monoclinic O4SrW [#15], Ti_{Sr} center, 1 out of 4
functional: RS-DDH
theoretical widest gap near the Fermi level: 3.626 eV
theoretical gap between filled and empty levels: 1.780 eV
net spin moment of the cell: 2 μB
largest spin moment on one atom: 1.393 μB

monoclinic HfO8TiV2 [#6]
functional: PET-OMat-S (machine-learned potential)
transverse speed of sound in a polycrystal: 2.635 km/s
elastic Debye temperature: 338.9 K

hexagonal Al3Cu3Ni2 [#189], Al_{Ni}^{0} center, 24-atom cell, μ_i = μ_i(pure element)
functional: SevenNet-0 (machine-learned potential)
formation energy: 1.2 eV

cubic K2Pt [#225], (311) surface plane, 11.3 Å thin film
functional: HSE06
surface energy: 0.4 J/m2

2H-NbS2 [#194]
functional: r2SCAN+rVV10
lattice constant a: 3.338 Å
lattice constant c: 12.04 Å
lab value: a = 3.31 Å (2H)

cotunnite Cl2Pb, (001) surface plane, 19.9 Å thin film
functional: PBEsol
electron affinity: 4.3 eV

ordered chalcopyrite P2SnZn
functional: HSE06
theoretical widest gap near the Fermi level: 1.705 eV
theoretical gap between filled and empty levels: 1.705 eV
lab value: band gap = 1.62 eV

monoclinic CdSn5Te6 [#12], V_{Sn}^{0} center (site 2 of 3), 36-site supercell
functional: r2SCAN
mean outward shift of the defect site's first shell of neighbours: 0.037 Å
largest shift of a host atom: 0.123 Å

tetragonal AsAuPd5 [#123]
functional: r2SCAN
lattice constant a: 3.999 Å
lattice constant c: 6.988 Å

Cd2ZnSeTe2 [I-4m2], (100) surface, 8.8 Å film
functional: GLLB-SC
theoretical smallest direct gap: 2.347 eV

hexagonal RhTa2V3 [#194], Hf_{Ta} center, 1 out of 12
functional: PBEsol
density of states within about 0.4 eV of the Fermi level: 0.944 states/eV per atom

tetragonal Cu4YZn2 [#139], (100) surface plane, 15.9 Å thin film
functional: r2SCAN
surface energy: 1.5 J/m2